First-principles data

HSE06 on r²SCAN geometries gives a Zn atom (bonded to 4 O and 1 H; to 4 O without the defect; 1.97 Å from the defect) at interstitial H (charge -1; as H on metal; nearest metals Ga at 1.8 Å, Zn at 1.8 Å, Zn at 2.0 Å, Ga at 2.7 Å and In at 3.5 Å) in amorphous InGaZnO4 (cooled at 270 K/ps) (remark: such values missed their lab check; a learned potential made the glass; usually not the lowest form at this charge) a C_Q(⁶⁷Zn) of 7.6 MHz. r²SCAN+rVV10 gives the reaction O-H* + IMe → O* and (IMe·H)* (IMe = 1,3-dimethylimidazol-2-ylidene) on amorphous Al2O3 with 7.2 OH per nm² (1.11 nm² cell) (remark: not checked against measurements; one patch of a glass that a learned potential made; the slab has a lower form) an E(adsorbed products) − E(separated reactants) of -1.79 eV. r2SCAN predicts that Ir on Si's site in 4H-SiC (space group P63mc) (on the hexagonal site of Si, net spin 0 μB at charge +1 and 1 μB at charge 0) (remark: from an extrapolated curve; such barriers missed their lab check, and real ones can be far lower) has a classical electron capture barrier at charge +1 from the configuration coordinate diagram of 0.70 eV. HSE06 predicts that C at an interstitial site (C$_\text{i}$) in α-quartz SiO$_{2}$ (charge +1, spin 1/2, about C1 symmetry, nucleus: O with 2 Si at 1.58 to 1.63 Å, 3.57 Å from the atom with the most spin) (remark: a lower, rearranged state exists) has a p-projected spin magnetization within the atom's PAW sphere of 0.022 electrons.